formula & space group & case & theory & electronic DOS in a window of about ±0.2 eV centered on the Fermi energy [states/eV per atom] \\
\hline
NiVSe4 & #65 & P = 5 GPa & LDA & 0.779 \\